compound  space group  system  method  remark  result
alpha-germanium  -  C_Ge–P_Ge, at the measured lattice, charge -1, C3v symmetry, atom: the defect's C, with 3 Ge as neighbours  r2SCAN  -  ωE (stiffest axis, all other atoms clamped) 656 cm⁻¹; second-highest vibrational wavenumber from the single-atom partial Hessian (all other atoms frozen) 655 cm⁻¹; lowest vibrational wavenumber from the single-atom partial Hessian (all other atoms frozen) 207 cm⁻¹
3C-carborundum  #216  O_C–O_C, 3C polytype, charge +2, Cs symmetry, atom: the defect's O with the longer distance to its nearest Si, with 3 Si as neighbours  r2SCAN  -  ωE (stiffest axis, all other atoms clamped) 480 cm⁻¹; second-highest vibrational wavenumber from the single-atom partial Hessian (all other atoms frozen) 470 cm⁻¹; lowest vibrational wavenumber from the single-atom partial Hessian (all other atoms frozen) 414 cm⁻¹
cubic yttrium sesquioxide  -  O_i–O_i, charge 0, C1 symmetry, atom: the defect's O with the shorter distance to its nearest O, with 1 O and 3 Y as neighbours  r2SCAN  -  ωE (stiffest axis, all other atoms clamped) 653 cm⁻¹; second-highest vibrational wavenumber from the single-atom partial Hessian (all other atoms frozen) 522 cm⁻¹; lowest vibrational wavenumber from the single-atom partial Hessian (all other atoms frozen) 290 cm⁻¹
wurtzite aluminium nitride  #186  Si_Al–V_Al, charge +1, C1 symmetry, atom: the defect's Si, with 4 N as neighbours  r2SCAN  the ground state's spin is unsure  ωE (stiffest axis, all other atoms clamped) 568 cm⁻¹; second-highest vibrational wavenumber from the single-atom partial Hessian (all other atoms frozen) 537 cm⁻¹; lowest vibrational wavenumber from the single-atom partial Hessian (all other atoms frozen) 522 cm⁻¹
ferroelectric orthorhombic hafnium(IV) oxide  -  C_O–H_i, charge +1, at a 3-fold site of O, C1 symmetry, atom: the defect's H, with 1 C and 1 Hf as neighbours  r2SCAN  -  ωE (stiffest axis, all other atoms clamped) 2949 cm⁻¹; second-highest vibrational wavenumber from the single-atom partial Hessian (all other atoms frozen) 1187 cm⁻¹; lowest vibrational wavenumber from the single-atom partial Hessian (all other atoms frozen) 843 cm⁻¹
BN  F-43m  C on N's site next to a vacancy of B, charge -1, nearly C3v symmetry, atom: the defect's C, with 3 B as neighbours  RPBE at r2SCAN's lattice  -  ωE (stiffest axis, all other atoms clamped) 980 cm⁻¹
hexagonal lanthanum sesquioxide  #164  Ge_La–Si_La, charge 0, C1 but nearly Cs symmetry, atom: the defect's Si, with 4 O as neighbours  r2SCAN  -  ωE (stiffest axis, all other atoms clamped) 659 cm⁻¹; second-highest vibrational wavenumber from the single-atom partial Hessian (all other atoms frozen) 619 cm⁻¹; lowest vibrational wavenumber from the single-atom partial Hessian (all other atoms frozen) 581 cm⁻¹
cubic Sc2O3  Ia-3  Al on Sc's site next to F on O's site, charge -1, C1 symmetry, atom: the defect's Al, with 5 O and 1 F as neighbours  RPBE at r2SCAN's lattice  -  largest wavenumber from the one-atom partial Hessian (rest of the 80-site supercell frozen, one k-point) 435 cm⁻¹